Computed values

r²SCAN, with the LDA for the positron, unrelaxed run on LiNbO3-type zinc metastannate (space group R3c), vacancy: Zn finished: positron lifetime with Zn missing = 202 ps